Calculated properties

When ordered Hf0.75Zr0.25N (#44) is calculated with DFT-LDA, the electronic DOS in a window of about ±0.2 eV centered on the Fermi energy is 0.242 states/eV per atom. We ran r2SCAN meta-GGA on ordered Zr0.5Ti0.5C (#166) and found that its electronic DOS in a window of about ±0.4 eV centered on the Fermi energy is 0.144 states/eV per atom. We ran revPBE on the (0001) surface of Hf (P6/mmm) (13.1 Å film) and found that its electron work function is 3.12 eV. When Hf (hcp, P63/mmc) is measured, the work function is 3.9 eV (photoemission). When a (100)-oriented AlGa2In2As5 surface (#44) (t_film = 8.2 Å) is calculated with GGA-PBEsol, the ionization energy is 4.94 eV. We ran rev-vdW-DF2 on neutral Li at an interstitial site (Li_i) in Al2GaInSe6 (#146) (30-site supercell, all Δμ = 0 relative to the elemental phases) (remark: doubtful: it includes the strain energy of another functional's geometry) and found that its formation energy E_f is -0.97 eV. We ran SevenNet-l3i5 (machine-learned potential) on C at the N position (C_N) (next to 2 Sc and 4 Zr) in ScZr3N4 (#221) (on 1 of 16 sublattice sites) and found that its substitution energy is 1.64 eV. When LuAg2B6 (#65) is calculated with GGA-PBEsol, the formation energy is 0.07 eV/atom. When Mn at the Al position (Mn_Al) in CuCoAl2 (#123) (with 12.5% manganese) is calculated with GGA-PBEsol, the cell parameter a is 2.855 Å, the c lattice constant is 5.890 Å, the average nearest-neighbor distance at the 14-coordinate dopant site is 2.662 Å and the change in cell volume per atom is -0.079 %.